Calculated properties

| formula | system | theory | remark | result |
|---|---|---|---|---|
| amorphous indium gallium oxide with an atomic In:Ga ratio of 1:5 | O atom (bonded to 1 In and 2 Ga; 2.53 Å from the defect) at an O vacancy holding two H (charge 0; as two H on metals; the missing O was bonded to 3 Ga; nearest metals Ga at 2.0 Å, Ga at 2.0 Å, Ga at 2.5 Å, Ga at 3.2 Å and Ga at 3.6 Å) | LAK on r2SCAN geometries | such values missed their lab check; a learned potential made the glass | ¹⁷O C_Q 5.58 MHz |
| amorphous indium zinc oxide with an atomic In:Zn ratio of 5:1 | O atom (bonded to 3 In and 1 Zn; 3.11 Å from the defect) at an O vacancy (charge +2; the missing O was bonded to 1 In and 2 Zn; nearest metals In at 2.4 Å, Zn at 2.4 Å, Zn at 2.7 Å, In at 3.6 Å and In at 3.7 Å) | r2SCAN | such values missed their lab check; a learned potential made the glass | ¹⁷O C_Q -1.98 MHz; EFG asymmetry parameter η 0.57 |
| a-InGaZnO (In:Ga:Zn = 3:1:1) | O atom (bonded to 3 In and 1 Zn at 1.97 to 2.30 Å), defect-free, melt-quenched sample 3 | HSE06 on r2SCAN geometries | such values missed their lab check; a learned potential made the glass | ¹⁷O C_Q 2.58 MHz |
| a-InGaZnO4 | O atom (bonded to 2 Ga and 1 Zn; 3.58 Å from the defect) at an O vacancy holding two H (charge 0; as two H on metals; the missing O was bonded to 3 In and 1 Zn; nearest metals In at 2.1 Å, In at 2.3 Å, Zn at 2.3 Å, In at 2.4 Å and Zn at 2.9 Å) | HSE06 on r2SCAN geometries | such values missed their lab check; a learned potential made the glass; includes a lasting rearrangement of the glass | ¹⁷O C_Q 4.07 MHz |
| a-InGaZnO (In:Ga:Zn = 1:2:1) | O atom (bonded to 2 In and 2 Ga at 1.86 to 2.41 Å), defect-free, melt-quenched sample 2 | r2SCAN with semicore states | such values missed their lab check; a learned potential made the glass | ¹⁷O C_Q -1.57 MHz |
| a-In2O3 | O atom (bonded to 3 In; 2.46 Å from the defect) at an O vacancy holding two H (charge +2; as one H on metal and a hydroxyl; the missing O was bonded to 4 In; nearest metals In at 2.1 Å, In at 2.5 Å, In at 2.8 Å, In at 2.9 Å and In at 3.5 Å) | r2SCAN | such values missed their lab check; a learned potential made the glass | ¹⁷O C_Q 4.87 MHz; EFG asymmetry parameter η 0.18 |
| a-InGaZnO (In:Ga:Zn = 1:3:6) | O atom (bonded to 1 Ga and 2 Zn; 1.73 Å from the defect) at interstitial H (charge +1; as a hydroxyl; nearest metals Zn at 2.4 Å, Zn at 2.5 Å, Zn at 2.7 Å, Ga at 2.9 Å and In at 2.9 Å) | LAK on r2SCAN geometries | such values missed their lab check; a learned potential made the glass | ¹⁷O C_Q -3.89 MHz |
| amorphous In-Ga-Zn oxide (In:Ga:Zn = 4:1:1) | O atom (bonded to 4 In at 2.15 to 2.18 Å), defect-free, quenched sample 4 | r2SCAN with semicore states | such values missed their lab check; a learned potential made the glass | ¹⁷O C_Q 2.50 MHz |
| amorphous gallium zinc oxide with an atomic Ga:Zn ratio of 1:5 | O atom (bonded to 2 Ga and 1 Zn; 2.86 Å from the defect) at interstitial H (charge -1; as a hydroxyl; nearest metals Zn at 2.2 Å, Ga at 2.3 Å, Zn at 2.5 Å, Zn at 2.6 Å and Zn at 2.7 Å) | HSE06 on r2SCAN geometries | such values missed their lab check; a learned potential made the glass; metals trap two of the electrons, and in HSE06 such forms are almost never as stable as charge +1; includes a lasting rearrangement of the glass | ¹⁷O C_Q 5.02 MHz |
| a-InGaZnO (In:Ga:Zn = 2:2:1) | O atom (bonded to 2 In and 1 Ga; 3.82 Å from the defect) at interstitial H (charge -1; as a hydroxyl; nearest metals Ga at 2.3 Å, Ga at 2.8 Å, In at 2.9 Å, Zn at 2.9 Å and In at 3.3 Å) | LAK on r2SCAN geometries | such values missed their lab check; a learned potential made the glass; metals trap two of the electrons, and in HSE06 such forms are almost never as stable as charge +1; includes a lasting rearrangement of the glass | ¹⁷O C_Q 5.12 MHz |
| amorphous indium zinc oxide with an atomic In:Zn ratio of 1:1 | O atom (bonded to 3 In; to 4 In without the defect; 2.15 Å from the defect) at an O vacancy (charge +2; the missing O was bonded to 4 In; nearest metals In at 2.1 Å, In at 2.3 Å, In at 2.3 Å, In at 2.6 Å and Zn at 3.0 Å) | r2SCAN | such values missed their lab check; a learned potential made the glass | ¹⁷O C_Q 4.22 MHz; EFG asymmetry parameter η 0.44 |
| amorphous indium gallium oxide with an atomic In:Ga ratio of 2:1 | O atom (bonded to 2 In and 1 Ga; 3.91 Å from the defect) at interstitial H (charge -1; as a hydroxyl; nearest metals In at 2.4 Å, In at 2.5 Å, In at 2.6 Å, Ga at 2.8 Å and In at 3.1 Å) | r2SCAN | such values missed their lab check; a learned potential made the glass; the structure isn't a minimum in HSE06; it may ionize in a larger cell; metals trap two of the electrons, and in HSE06 such forms are almost never as stable as charge +1 | ¹⁷O C_Q 4.87 MHz; EFG asymmetry parameter η 0.28 |